Computed values

r²SCAN+D3(BJ) predicts that alpha-argentic fluoride [#61] ((001) in-plane biaxial strain of +3%) has a strain normal to the (001) plane of -3.817 %.